Calculated properties

r²SCAN run on bulk Janus 3R-MoSSe (remark: doubtful: it includes the strain energy of another functional's geometry) finished: ΔH_f = -0.86 eV per atom
HSE run on ZrSnS4 in #10, two-dimensional crystal, 2 monolayers finished: CBM depth below vacuum = 6.24 eV
SCAN run on In2AlP2As in #8 finished: calculated bandgap = 1.27 eV
GGA-PBEsol run on TiSe in Pnma, (100) surface, 12.8 Å film finished: work function φ = 4.76 eV
EAM (force field) run on Au in Fm-3m, (110) surface, 10.1 Å film finished: surface formation energy = 0.98 J m⁻²; vs experimental value: Au (fcc, Fm-3m): mean surface energy = 1.4 J/m²
GGA-PBE run on MgZnSe2 in P3m1 (remark: doubtful: it includes the strain energy of another functional's geometry) finished: ΔH_f = -0.93 eV per atom
r²SCAN run on sodium thioantimonate in #217, (001)-oriented surface, 10.7 Å thick film finished: mean distance to the closest neighbouring atom = 2.561 Å, slab thickness between the outermost nuclei = 9.944 Å, shortest interatomic contact = 2.337 Å
MACE-MPA-0 (machine-learned potential) run on Cd5Se4Te in I-4m2 (remark: without LO-TO splitting) finished: ω_max(Γ) = 186 cm⁻¹
PW91 run on Ni2GeSi in P21, (100) surface, 9.3 Å film finished: work function φ = 4.48 eV
GGA-PBEsol run on Rb2CdI4 in #139 finished: hole effective mass (harmonic mean over directions) = 1.384 m0
GGA-PBE run on TaRu2Al in #123 finished: cell parameter a = 3.118 Å, lattice parameter c = 6.096 Å
r²SCAN run on LaYCu2Sb4 in #99, neutral La vacancy (V_La), vs. pure elements, 32 atoms/cell (remark: doubtful: it includes the strain energy of another functional's geometry) finished: formation enthalpy = 4.16 eV
r2SCAN+D3(BJ) run on CdMg4SeTe4 in #166, Sb substituting for Mg (Sb_Mg) (next to 6 Te), with 25% antimony finished: mean density of states in a window of roughly ±0.4 eV centred on E_F = 0.184 states/eV per atom
r2SCAN+D3(BJ) run on InGaO3 in #161, Zn substituting for Ga (Zn_Ga), with 12.5% zinc finished: net spin magnetic moment per cell = 1 μ_B, maximum atom-resolved spin moment = 0.110 μ_B
HSE06@PBE run on zinc-blende magnesium selenide in #216 finished: calculated bandgap = 3.56 eV; vs experimental value: band gap = 4.0 eV (zincblende)
SevenNet-l3i5 (machine-learned potential) run on monoclinic sodium hydroxide, (010)-oriented surface, 5.1 Å thick film (remark: doubtful) finished: surface formation energy = 0.45 J m⁻²